{"formula": "gas-phase H2FSi–OSiF3", "xc": "CCSD(T) at the basis limit", "reaction energy with an F atom [eV]": -0.572}